Relaxed structures from a DFT study of these cases:
- C on O's site with added H near the interface of amorphous Al2O3 on amorphous InGa3Zn2O8
- C on O's site near the interface of amorphous Al2O3 on amorphous InGa3Zn2O8

They can include metastable forms and reference structures, such as a clean host or a free molecule. Learned potentials proposed many of the starting structures, and made any amorphous part.

A periodic cell (Al52CGa30In10O157Zn20, charge +4), relaxed in r2SCAN:
270
Lattice="11 0 0 0 11 0 0 0 25.3497" pbc="T T T"
Ga 8.389 3.741 0.145
In 2.562 3.847 0.293
O 7.794 9.365 0.288
O 0.326 9.869 0.304
Zn 7.238 0.273 0.605
Zn 3.636 0.68 0.705
O 5.619 7.121 0.765
Ga 9.573 9.13 0.892
Ga 5.674 5.213 0.951
Ga 3.474 7.263 1.038
O 5.814 3.21 1.203
O 8.915 5.316 1.194
In 10.936 6.172 1.19
O 3.729 5.328 1.313
O 1.538 7.661 1.285
O 9.136 2.69 1.499
Zn 0.09 2.846 1.601
O 0.47 0.961 1.749
O 2.971 2.345 1.706
O 3.329 10.155 1.844
Zn 1.489 9.665 1.906
O 9.034 10.476 2.192
O 6.357 0.503 2.337
O 9.852 7.779 2.284
O 0.595 4.515 2.437
Zn 8.272 6.472 2.612
Ga 6.135 2.265 2.704
O 3.95 7.751 2.812
O 5.976 5.43 2.9
Zn 8.987 3.817 2.974
Ga 10.337 0.391 3.087
O 7.231 7.957 3.133
Zn 4.212 4.591 3.195
Ga 5.62 7.213 3.441
In 7.308 9.98 3.433
Ga 2.767 1.995 3.472
O 0.407 9.833 3.633
Ga 3.898 9.93 3.551
O 4.602 2.66 3.827
O 7.412 2.828 3.945
Ga 10.575 8.161 3.925
Ga 1.158 4.799 4.144
O 8.96 5.326 4.154
O 0.792 6.763 4.192
Zn 2.655 7.233 4.19
O 2.922 0.4 4.279
O 10.009 1.794 4.276
O 5.468 9.698 4.443
O 1.717 2.971 4.629
O 3.026 5.288 4.589
O 8.527 10.708 4.984
Ga 8.244 1.557 5.093
O 3.001 8.899 5.074
Zn 1.624 10.313 5.166
O 5.295 7.163 5.295
In 7.66 4.614 5.495
Ga 5.203 2.474 5.581
O 9.865 8.029 5.62
Zn 10.688 2.775 5.84
O 6.502 1.213 5.906
O 0.39 4.666 5.912
O 5.745 4.183 5.959
Ga 4.676 8.794 6.025
Zn 4.483 5.675 6.053
Zn 0.002 6.531 6.176
O 8.703 2.893 6.439
In 2.243 3.816 6.668
In 9.05 9.616 6.706
O 0.554 10.31 6.724
O 3.836 2.424 6.815
O 4.494 10.459 6.984
Ga 6.262 10.916 7.233
O 7.042 9.252 7.328
O 7.254 5.828 7.426
O 0.833 2.437 7.511
O 1.23 7.125 7.516
O 3.441 5.258 7.656
Zn 1.478 0.604 7.798
O 4.338 8.054 7.843
Ga 0.772 8.821 7.848
O 8.956 0.314 8.012
C 6.728 5.046 8.258
In 8.152 2.19 8.429
Ga 4.417 1.911 8.487
O 6.167 1.292 8.582
O 10.032 8.937 8.555
Ga 3.866 9.848 8.685
Zn 2.781 7.008 8.764
O 3.126 0.713 8.916
O 7.45 4.219 8.942
Ga 4.833 4.952 8.89
In 6.157 8.005 9.009
O 2.078 9.402 8.961
Ga 0.394 2.681 9.353
O 9.652 3.136 9.613
O 0.279 0.796 9.72
O 4.429 3.316 9.68
O 5.439 9.839 9.72
Ga 9.616 10.84 9.731
O 1.641 3.933 9.846
O 4.743 6.448 9.945
O 7.792 7.224 9.974
Ga 9.501 7.899 10.011
Zn 8.955 4.918 10.176
O 10.291 6.283 10.253
Zn 1.952 0.018 10.437
O 8.226 0.964 10.497
Zn 6.324 0.337 10.59
O 2.244 6.979 10.759
Ga 3.05 3.281 10.938
O 9.76 9.463 11.042
In 0.886 5.418 11.274
O 3.06 9.786 11.347
O 2.378 1.699 11.52
Ga 4.168 6.514 11.75
In 9.225 2.387 11.774
Zn 7.569 6.452 11.884
O 5.263 1.139 12.002
O 10.89 3.619 12.039
O 8.168 4.587 11.984
O 3.447 4.71 12.041
Ga 2.125 8.412 12.044
O 5.846 7.156 12.311
Zn 3.838 0.007 12.64
O 10.339 0.948 12.871
Ga 1.135 1.387 12.892
Ga 9.778 9.138 12.921
O 8.331 7.966 12.96
O 0.533 8.332 13.023
O 3.353 7.524 13.116
O 0.712 5.65 13.336
Ga 6.145 1.936 13.382
O 8.01 2.143 13.52
O 6.004 3.763 13.547
O 2.058 10.93 13.53
Ga 6.573 8.382 13.551
Al 7.833 4.16 13.738
O 6.351 10.175 13.75
Al 0.141 4.064 13.85
Zn 4.131 4.216 13.774
O 1.341 2.758 14.009
Al 0.707 7.074 14.329
O 9.496 4.016 14.532
O 9.681 10.023 14.518
Ga 9.453 0.917 14.664
O 7.489 5.674 14.7
Al 3.72 7.536 14.94
O 4.197 5.745 15.027
O 5.478 1.458 15.086
O 5.765 7.663 15.105
O 3.438 9.337 15.162
Al 2.065 10.463 15.22
O 10.309 7.293 15.328
Al 6.403 10.928 15.332
O 2.066 6.848 15.37
O 3.284 3.471 15.488
Al 5.888 5.829 15.607
Al 8.739 6.531 15.731
Al 1.492 2.531 15.812
O 0.8 4.3 15.809
O 8.014 0.44 15.885
O 10.55 1.921 15.874
Al 2.511 5.152 15.865
O 2.324 0.984 16.043
Al 9.982 8.99 16.026
O 8.285 8.258 16.106
O 0.717 9.651 16.061
Al 4.78 2.757 16.181
Al 9.835 3.592 16.365
O 5.858 4.159 16.433
O 5.774 9.846 16.545
Al 6.634 8.257 16.749
Al 4.123 9.38 16.82
O 9.025 5.197 16.89
O 8.147 2.888 16.95
O 4.092 7.653 17.026
O 6.758 6.399 17.146
Al 7.368 4.434 17.351
Al 8.026 1.237 17.486
O 2.636 5.295 17.608
O 4.375 1.984 17.669
O 2.941 10.232 17.67
O 1.61 2.594 17.763
Al 1.199 9.635 17.802
Al 2.748 1.062 17.927
O 10.258 9.128 18.099
O 10.388 3.488 18.189
Al 2.922 6.968 18.16
O 6.604 0.639 18.339
O 1.477 7.972 18.269
Al 1.286 4.34 18.383
O 9.432 0.824 18.478
Al 10.989 1.823 18.547
O 6.929 8.556 18.476
O 0.969 0.235 18.592
O 0.216 5.732 18.62
Al 7.342 6.852 18.928
Al 9.553 5.061 18.963
Al 10.838 7.439 18.981
O 7.593 4.793 19.072
O 9.086 6.87 19.083
Al 5.211 1.579 19.214
Al 6.466 10.086 19.387
Al 9.535 10.258 19.351
O 3.481 0.963 19.681
O 4.816 9.362 19.656
O 3.557 6.801 19.779
O 6.052 2.922 20.133
O 2.016 4.236 20.073
O 6.064 6.459 20.1
O 8.044 10.076 20.243
O 0.557 1.911 20.261
Al 1.072 0.161 20.486
Al 6.246 4.714 20.507
O 5.799 0.466 20.634
Al 4.996 7.839 20.642
O 2.2 9.755 20.611
O 9.875 4.695 20.69
O 0.264 7.502 20.706
Al 3.877 10.491 20.674
Al 3.048 5.5 20.831
O 10.529 10.324 20.779
Al 1.434 3.023 21.239
O 4.483 4.615 21.405
Al 6.668 1.818 21.457
Al 0.146 5.817 21.548
Al 1.825 8.143 21.535
O 6.319 8.579 21.675
O 1.902 6.252 21.935
O 3.681 8.177 21.904
Al 7.708 9.54 21.9
O 8.347 2.298 21.96
O 7.288 4.857 22.022
Al 8.952 4.145 22.114
O 1.093 0.4 22.3
O 2.798 2.423 22.26
O 0.569 3.996 22.383
O 4.021 10.915 22.501
Al 4.247 3.363 22.622
Al 10.729 10.149 22.589
O 9.202 9.031 22.734
O 5.721 2.409 22.846
O 9.923 5.997 22.831
O 7.219 0.048 22.901
Al 2.584 0.798 23.042
O 0.93 8.817 23.067
Al 6.68 5.753 23.427
Al 8.549 1.311 23.454
O 5.103 6.371 23.521
Al 9.346 7.449 23.546
Al 4.282 7.878 23.497
Al 5.481 10.758 23.515
O 10.051 0.442 23.912
O 9.369 3.694 23.896
Al 0.114 3.975 24.032
O 7.679 7.088 24.074
O 5.418 9.119 24.205
O 4.157 3.466 24.401
O 2.225 0.529 24.721
Al 5.801 2.599 24.735
O 2.965 7.929 24.696
O 7.596 1.932 24.848
O 6.739 4.537 24.794
Al 1.151 8.362 24.797
O 5.284 0.81 24.972
O 0.656 2.587 25.029
O 0.993 5.141 25.033
O 10.342 7.695 25.015
Al 6.631 8.152 25.064
Al 0.491 0.718 25.196

A periodic cell (Al52CGa30In10O157Zn20, charge +4), relaxed in r2SCAN:
270
Lattice="11 0 0 0 11 0 0 0 25.3497" pbc="T T T"
Ga 8.462 3.836 0.116
In 2.544 3.896 0.272
O 7.832 9.367 0.341
O 0.41 9.971 0.28
Zn 7.311 0.327 0.63
Zn 3.697 0.795 0.707
O 5.722 7.096 0.815
Ga 9.649 9.182 0.884
Ga 5.681 5.172 0.981
O 9.027 5.434 1.046
Ga 3.521 7.254 1.021
In 0.03 6.258 1.216
O 5.858 3.195 1.257
O 3.752 5.359 1.333
O 1.628 7.766 1.28
O 9.13 2.745 1.455
Zn 0.065 2.979 1.531
O 0.512 1.098 1.715
O 3.07 2.434 1.718
Zn 1.534 9.738 1.87
O 3.291 10.432 2.019
O 9.123 10.535 2.155
O 0.766 4.573 2.347
O 9.923 7.857 2.312
O 6.455 0.547 2.365
Zn 8.409 6.431 2.598
Ga 6.138 2.293 2.818
O 4.05 7.857 2.792
O 5.956 5.368 2.929
Ga 10.407 0.47 3.048
Zn 8.968 3.564 3.107
O 7.323 7.902 3.205
Zn 4.239 4.497 3.27
In 7.412 9.951 3.341
Ga 2.843 2.002 3.445
Ga 5.699 7.144 3.395
Ga 4.012 9.801 3.528
O 0.524 9.943 3.623
Ga 10.713 8.228 3.929
O 4.649 2.578 3.982
O 9.056 5.219 4.036
O 0.912 6.824 4.035
O 7.391 2.834 4.09
Ga 1.121 4.906 4.09
O 9.934 1.838 4.202
Zn 2.744 7.265 4.223
O 5.58 9.848 4.446
O 3.223 0.523 4.543
O 1.699 2.935 4.54
O 3.069 5.273 4.648
O 8.536 10.684 4.967
O 3.15 8.943 5.075
Ga 8.124 1.492 5.181
Zn 1.76 10.316 5.151
O 5.329 7.201 5.259
Ga 4.688 1.271 5.574
O 10.01 8.132 5.605
Zn 10.776 2.716 5.72
In 8.136 4.655 5.748
O 0.401 4.665 5.802
Ga 4.983 8.893 6.046
O 6.474 1.123 6.115
Zn 4.339 5.935 6.158
Zn 10.677 6.395 6.427
O 8.814 2.713 6.494
In 2.3 3.828 6.479
In 8.781 9.431 6.615
O 0.555 10.462 6.601
O 6.153 4.798 6.652
O 3.946 2.526 6.787
O 4.539 10.643 6.922
O 6.747 9.065 7.136
O 8.988 5.85 7.183
O 0.867 2.521 7.443
O 1.125 7.219 7.401
O 3.266 5.345 7.632
Ga 0.636 8.922 7.641
Ga 6.371 10.894 7.639
Zn 1.416 0.684 7.753
O 4.241 8.152 7.839
C 6.162 4.661 7.924
O 8.373 0.108 8.065
In 8.068 2.22 8.44
Ga 4.329 2.013 8.507
O 9.925 9.05 8.465
O 7.167 4.22 8.551
Ga 3.752 9.937 8.566
O 6.067 1.468 8.764
Zn 2.515 7.138 8.76
O 1.953 9.469 8.823
O 3.061 0.752 8.872
Ga 4.515 4.989 8.976
Zn 9.068 5.271 8.969
In 5.972 7.992 9.097
Ga 0.272 2.79 9.221
O 9.55 3.367 9.432
O 5.509 10.021 9.464
O 0.101 0.871 9.552
O 4.2 3.356 9.749
Ga 9.467 10.882 9.702
O 7.705 7.244 9.821
O 1.495 4.005 9.85
Ga 9.397 7.994 9.932
O 4.627 6.484 10.006
O 10.082 6.343 10.211
Zn 1.783 0.018 10.332
O 8.209 1.129 10.469
Zn 6.261 0.513 10.615
O 1.972 7.002 10.658
Ga 2.822 3.326 11
O 9.669 9.518 10.994
In 0.631 5.468 11.246
O 2.966 9.805 11.229
O 2.257 1.661 11.472
In 9.133 2.612 11.743
Zn 7.751 6.304 11.74
Ga 4.319 6.408 11.873
Ga 2.122 8.36 11.945
O 10.926 3.6 12.049
O 5.206 1.108 12.08
O 8.123 4.473 12.094
O 3.441 4.699 12.081
O 6.002 7.036 12.285
Zn 3.647 0.095 12.53
O 10.229 1.02 12.802
Ga 1.011 1.408 12.869
O 8.429 7.866 12.877
Ga 9.789 9.13 12.88
O 3.413 7.539 13.025
O 0.55 8.343 12.987
O 0.635 5.667 13.317
Ga 6.128 1.893 13.448
Ga 6.697 8.281 13.544
O 1.95 10.937 13.497
O 7.981 2.109 13.585
O 5.957 3.712 13.648
Zn 4.082 4.13 13.803
Al 7.796 4.12 13.819
O 6.527 10.083 13.759
Al 0.145 4.065 13.875
O 1.367 2.756 13.99
Al 0.688 7.09 14.301
O 9.691 10.027 14.466
Ga 9.402 0.939 14.61
O 9.496 4 14.56
O 7.483 5.643 14.758
Al 3.732 7.531 14.893
O 4.193 5.726 15
O 5.491 1.38 15.137
O 5.77 7.628 15.077
O 3.414 9.332 15.114
Al 2.029 10.455 15.183
O 2.076 6.841 15.296
O 10.314 7.294 15.334
Al 6.46 10.86 15.325
O 3.288 3.442 15.518
Al 5.872 5.8 15.627
Al 8.757 6.505 15.745
O 10.553 1.912 15.846
Al 1.495 2.511 15.802
O 0.814 4.297 15.785
Al 2.511 5.151 15.845
O 8.053 0.389 15.916
O 2.319 0.958 16.032
Al 9.964 9 15.985
O 8.275 8.239 16.081
O 0.698 9.642 16.058
Al 4.793 2.717 16.198
Al 9.832 3.567 16.376
O 5.847 4.138 16.476
O 5.772 9.812 16.534
Al 6.625 8.229 16.747
Al 4.11 9.378 16.768
O 8.148 2.869 16.949
O 9.041 5.183 16.914
O 4.088 7.648 16.981
O 6.748 6.382 17.17
Al 7.377 4.418 17.366
Al 8.042 1.215 17.496
O 2.626 5.309 17.584
O 4.367 1.95 17.683
O 2.94 10.201 17.662
O 1.611 2.582 17.751
Al 1.189 9.617 17.799
Al 2.744 1.029 17.925
Al 2.942 6.972 18.145
O 10.274 9.123 18.135
O 10.391 3.478 18.209
O 1.48 7.949 18.267
O 6.617 0.622 18.351
Al 1.323 4.327 18.395
O 9.447 0.827 18.503
O 6.955 8.545 18.468
O 0.987 0.228 18.595
Al 0.007 1.818 18.565
O 0.246 5.699 18.726
Al 7.362 6.847 18.929
Al 9.564 5.042 19.005
Al 10.851 7.43 19.009
O 7.615 4.754 19.091
O 9.103 6.849 19.084
Al 5.205 1.551 19.22
Al 6.49 10.067 19.385
Al 9.562 10.261 19.377
O 3.475 0.928 19.695
O 3.62 6.787 19.741
O 4.847 9.341 19.66
O 2.117 4.198 20.043
O 6.047 2.895 20.145
O 6.104 6.442 20.109
O 0.6 1.92 20.27
O 8.064 10.059 20.257
Al 1.125 0.164 20.49
Al 6.257 4.695 20.511
O 5.79 0.434 20.641
Al 5.034 7.823 20.636
O 2.226 9.734 20.614
O 0.255 7.514 20.739
Al 3.909 10.46 20.695
O 9.835 4.729 20.775
Al 3.105 5.492 20.797
O 10.563 10.355 20.799
Al 1.517 3.018 21.237
O 4.531 4.631 21.426
Al 6.641 1.775 21.464
Al 1.856 8.142 21.539
Al 0.208 5.811 21.555
O 6.357 8.541 21.688
O 8.345 2.211 21.919
O 1.968 6.274 21.872
O 3.731 8.173 21.898
Al 7.745 9.505 21.914
O 7.3 4.818 22.031
Al 8.882 3.965 22.054
O 1.162 0.407 22.306
O 2.879 2.426 22.251
O 0.684 4.046 22.34
O 4.062 10.889 22.537
Al 10.782 10.167 22.599
Al 4.296 3.388 22.658
O 9.257 9.023 22.743
O 7.242 0.015 22.909
O 5.755 2.408 22.867
Al 2.647 0.825 23.048
O 10.261 6.03 23.048
O 0.989 8.839 23.07
Al 6.736 5.742 23.44
Al 8.56 1.269 23.453
Al 4.357 7.889 23.485
O 5.169 6.38 23.561
Al 9.458 7.459 23.59
Al 5.521 10.744 23.557
O 9.371 3.74 23.812
O 10.094 0.471 23.894
Al 0.086 4.3 23.937
O 7.769 7.074 24.055
O 5.495 9.103 24.231
O 4.202 3.487 24.436
O 2.275 0.675 24.736
O 3.046 7.975 24.692
O 7.643 1.935 24.829
Al 5.858 2.61 24.768
O 6.766 4.524 24.812
Al 1.227 8.426 24.8
O 5.335 0.814 24.995
O 0.64 2.767 24.972
O 1.095 5.303 25.012
O 10.41 7.801 25.059
Al 6.712 8.124 25.079
Al 0.529 0.855 25.167

A periodic cell (Al52CGa30In10O157Zn20, charge +3, net moment 1 μB), relaxed in r2SCAN:
270
Lattice="11 0 0 0 11 0 0 0 25.3497" pbc="T T T"
Ga 8.458 3.854 0.114
In 2.543 3.898 0.288
O 7.848 9.368 0.308
O 0.407 9.967 0.269
Zn 7.411 0.35 0.668
Zn 3.695 0.783 0.704
O 5.705 7.094 0.776
Ga 9.651 9.178 0.873
Ga 5.67 5.17 0.976
O 9.031 5.449 1.027
Ga 3.527 7.258 1.014
O 5.852 3.195 1.246
In 0.037 6.258 1.218
O 3.75 5.362 1.333
O 1.628 7.768 1.261
O 9.117 2.758 1.448
Zn 0.054 2.972 1.534
O 0.491 1.091 1.704
O 3.056 2.411 1.702
Zn 1.524 9.736 1.87
O 3.29 10.405 1.995
O 9.102 10.565 2.116
O 6.441 0.54 2.344
O 0.773 4.564 2.332
O 9.92 7.869 2.298
Zn 8.404 6.432 2.589
Ga 6.126 2.284 2.806
O 4.053 7.856 2.781
O 5.968 5.38 2.91
Ga 10.392 0.47 3.051
Zn 8.964 3.556 3.118
O 7.315 7.915 3.157
Zn 4.269 4.514 3.315
In 7.406 9.961 3.346
Ga 2.842 2.018 3.441
Ga 5.7 7.153 3.394
Ga 4.006 9.804 3.519
O 0.51 9.946 3.615
Ga 10.712 8.221 3.922
O 4.643 2.592 3.972
O 9.041 5.226 4.024
O 0.917 6.822 3.98
O 7.38 2.823 4.067
Ga 1.127 4.905 4.08
O 9.936 1.862 4.184
Zn 2.744 7.267 4.219
O 5.577 9.847 4.435
O 3.224 0.526 4.521
O 1.701 2.951 4.533
O 3.07 5.29 4.655
O 8.563 10.7 4.942
O 3.147 8.946 5.061
Zn 1.756 10.32 5.146
Ga 8.118 1.504 5.177
O 5.338 7.2 5.248
Ga 4.682 1.266 5.575
O 10.008 8.12 5.592
Zn 10.768 2.731 5.719
O 0.393 4.682 5.788
In 8.149 4.687 5.763
Ga 4.994 8.893 6.041
O 6.474 1.116 6.098
Zn 4.333 5.967 6.184
Zn 10.683 6.402 6.446
O 8.809 2.73 6.481
In 2.297 3.842 6.486
O 6.152 4.817 6.646
In 8.804 9.445 6.607
O 0.568 10.456 6.612
O 3.94 2.523 6.785
O 4.543 10.644 6.912
O 6.76 9.068 7.115
O 8.991 5.876 7.202
O 0.854 2.539 7.439
O 1.137 7.221 7.403
Ga 6.384 10.894 7.631
Zn 1.414 0.708 7.743
O 3.262 5.352 7.65
Ga 0.652 8.923 7.663
O 4.26 8.141 7.809
C 6.16 4.658 7.918
O 8.38 0.113 8.052
In 8.076 2.223 8.44
Ga 4.327 2.002 8.505
O 7.177 4.228 8.534
O 9.937 9.062 8.481
Ga 3.765 9.924 8.555
O 6.068 1.464 8.758
Zn 2.525 7.141 8.775
O 3.056 0.739 8.866
O 1.981 9.422 8.852
Ga 4.522 4.977 8.977
Zn 9.065 5.287 8.99
In 6.006 7.981 9.069
Ga 0.269 2.795 9.224
O 9.547 3.379 9.449
O 5.515 10.007 9.456
O 0.11 0.872 9.558
Ga 9.473 10.873 9.699
O 4.21 3.343 9.754
O 7.732 7.21 9.836
O 1.502 3.997 9.861
Ga 9.415 7.99 9.943
O 4.654 6.477 9.997
O 10.14 6.351 10.198
Zn 1.783 0.004 10.323
O 8.211 1.121 10.473
Zn 6.266 0.499 10.608
O 2.039 6.984 10.701
Ga 2.833 3.317 11.001
O 9.677 9.512 11.014
In 0.658 5.463 11.255
O 2.964 9.812 11.252
O 2.273 1.654 11.488
In 9.129 2.613 11.734
Zn 7.726 6.301 11.74
Ga 4.286 6.426 11.85
Ga 2.124 8.372 11.968
O 5.216 1.111 12.08
O 10.924 3.598 12.06
O 8.123 4.476 12.108
O 3.439 4.697 12.085
O 5.981 7.03 12.298
Zn 3.639 0.122 12.524
O 10.224 1.026 12.817
Ga 1.008 1.407 12.868
O 8.421 7.853 12.901
Ga 9.781 9.12 12.887
O 3.411 7.542 13.049
O 0.549 8.338 13.006
O 0.65 5.659 13.333
Ga 6.132 1.892 13.45
Ga 6.683 8.276 13.543
O 1.946 10.94 13.51
O 7.983 2.114 13.6
O 5.958 3.709 13.671
Zn 4.086 4.139 13.8
Al 7.799 4.115 13.828
O 6.524 10.077 13.77
Al 0.142 4.059 13.873
O 1.359 2.75 14.003
Al 0.694 7.084 14.312
O 9.689 10.023 14.474
Ga 9.404 0.938 14.613
O 9.501 4.006 14.575
O 7.483 5.633 14.776
Al 3.732 7.528 14.902
O 4.191 5.722 15.017
O 5.492 1.377 15.143
O 5.771 7.623 15.09
O 3.412 9.329 15.132
Al 2.029 10.453 15.188
O 2.077 6.839 15.317
O 10.318 7.288 15.344
Al 6.459 10.857 15.33
O 3.288 3.438 15.52
Al 5.871 5.795 15.636
Al 8.761 6.501 15.747
Al 1.493 2.507 15.808
O 0.816 4.292 15.807
O 8.052 0.387 15.921
O 10.551 1.909 15.863
Al 2.514 5.145 15.852
O 2.319 0.954 16.043
Al 9.965 8.996 15.985
O 8.279 8.232 16.095
O 0.698 9.642 16.065
Al 4.793 2.715 16.197
Al 9.838 3.568 16.381
O 5.843 4.135 16.49
O 5.773 9.81 16.543
Al 6.625 8.224 16.751
Al 4.111 9.376 16.781
O 9.042 5.184 16.927
O 8.149 2.87 16.955
O 4.093 7.647 16.995
O 6.745 6.378 17.18
Al 7.377 4.418 17.37
Al 8.041 1.216 17.497
O 2.63 5.303 17.592
O 4.367 1.947 17.684
O 2.94 10.2 17.673
O 1.613 2.579 17.759
Al 1.19 9.616 17.804
Al 2.744 1.028 17.928
Al 2.939 6.968 18.147
O 10.275 9.121 18.142
O 10.394 3.478 18.215
O 1.48 7.948 18.269
O 6.617 0.62 18.353
Al 1.315 4.327 18.39
O 9.447 0.828 18.504
O 6.955 8.542 18.474
O 0.984 0.226 18.597
Al 0.008 1.817 18.563
O 0.24 5.704 18.71
Al 7.359 6.844 18.934
Al 9.563 5.044 19.002
Al 10.848 7.431 19.009
O 7.616 4.752 19.096
O 9.1 6.85 19.095
Al 5.205 1.547 19.22
Al 6.489 10.063 19.388
Al 9.564 10.264 19.377
O 3.472 0.928 19.698
O 3.614 6.787 19.745
O 4.84 9.341 19.651
O 2.102 4.203 20.044
O 6.05 2.888 20.143
O 6.096 6.435 20.106
O 0.597 1.918 20.27
O 8.066 10.067 20.254
Al 1.124 0.164 20.489
Al 6.255 4.689 20.51
O 5.786 0.429 20.638
Al 5.032 7.821 20.629
O 2.222 9.734 20.609
O 0.26 7.508 20.737
Al 3.907 10.456 20.696
O 9.842 4.725 20.768
Al 3.101 5.49 20.798
O 10.563 10.354 20.799
Al 1.512 3.017 21.237
O 4.525 4.619 21.412
Al 6.641 1.767 21.466
Al 1.857 8.142 21.537
Al 0.209 5.808 21.559
O 6.363 8.545 21.662
O 8.346 2.216 21.913
O 1.97 6.273 21.878
O 3.731 8.185 21.89
Al 7.745 9.51 21.91
O 7.301 4.818 22.025
Al 8.886 3.972 22.052
O 2.876 2.426 22.249
O 1.162 0.407 22.302
O 0.68 4.043 22.342
O 4.061 10.891 22.533
Al 10.781 10.168 22.599
Al 4.293 3.389 22.66
O 9.255 9.024 22.737
O 7.237 0.026 22.893
O 5.754 2.413 22.863
Al 2.646 0.825 23.047
O 10.241 6.027 23.034
O 0.99 8.84 23.063
Al 8.56 1.277 23.447
Al 6.731 5.743 23.433
O 5.161 6.373 23.513
Al 4.357 7.887 23.476
Al 9.453 7.458 23.586
Al 5.52 10.752 23.562
O 9.369 3.733 23.809
O 10.09 0.471 23.885
Al 0.089 4.276 23.945
O 7.761 7.077 24.042
O 5.5 9.102 24.211
O 4.197 3.495 24.433
O 2.267 0.667 24.73
O 3.048 7.973 24.679
O 7.64 1.929 24.824
Al 5.849 2.601 24.77
O 6.763 4.529 24.804
Al 1.228 8.423 24.795
O 5.316 0.824 24.981
O 0.634 2.759 24.969
O 1.092 5.297 25.004
O 10.415 7.795 25.046
Al 6.715 8.133 25.072
Al 0.526 0.851 25.168
